a Σ13(134) grain boundary in Mo with O in hole 3 and C for its roomy atom and its tight atom taken out by r2SCAN → segregation energy per defect -1.21 eV, specific grain-boundary energy 1.58 J/m², grain-boundary free volume 1.55 angstrom, area-specific resistance (ASR) 1.299 fΩ m²
Si-doped W Σ3(112) GB (substitution at the open site) by r2SCAN → segregation energy per defect -0.468 eV, grain-boundary free volume 1.11 angstrom, area-specific resistance (ASR) 1.873 fΩ m²